Simulation summary

Formula & Symmetry & System & Functional & Surface energy per unit area [J/m²] \\
\hline
orthorhombic Hf₄RhPd & Cmmm & (100)-oriented surface, 9.2-Å-thick slab & PET-OMat-S (machine-learned potential) & 1.65 \\